At the revPBE+D3 level, La10OSe14 (No. 142) shows a formation energy of -2.20 eV/atom.